DFT results

AgCd2InS4 (I-42m)
functional: DFT-PBEsol
remark: without LO-TO splitting
top zone-centre optical mode: 305 cm^-1

C10H10Br6IN2P (C2/m)
functional: SevenNet-0+D3(BJ) (machine-learned potential)
remark: doubtful: it relaxed to a cell whose proportions differ from the given one's by over 8%; without LO-TO splitting
top zone-centre optical mode: 3204 cm^-1

ZrPd2O6 (P-31m)
functional: vdW-DF
remark: without LO-TO splitting
top zone-centre optical mode: 660 cm^-1

BaCrF6 (Fm-3m)
functional: DFT-PBEsol
remark: without LO-TO splitting
top zone-centre optical mode: 624 cm^-1

SrGeH6 (R-3m)
functional: DFT-PBEsol
remark: without LO-TO splitting
top zone-centre optical mode: 1725 cm^-1

Co2Pd3Ni3 (Pm)
functional: PET-OMat-S (machine-learned potential)
remark: without LO-TO splitting
top zone-centre optical mode: 245 cm^-1

Ca2PtAu (Amm2)
functional: DFT-PBEsol
remark: without LO-TO splitting
top zone-centre optical mode: 208 cm^-1

Fe6PtNi2 (P-3m1)
functional: PET-OMat-S (machine-learned potential)
remark: without LO-TO splitting
top zone-centre optical mode: 295 cm^-1